compound; system; functional; remark; E_a of the reverse step, with the products adsorbed apart as the reference [eV]
Langmuir–Hinshelwood step SiH₄* + Br* → SiH₃* + HBr* on the (110) surface of Mo precovered with 6.2 Br per nm²; 1.12 nm² surface supercell; optB88-vdW//rev-vdW-DF2; "the same calculation in rev-vdW-DF2 missed its lab check on clean surfaces' barriers; an adsorbed state may be short-lived; the barrier may be too high, as the path starts above the reactants' lowest state; only an estimate, as no saddle converged; further bonds break past the saddle"; 0.94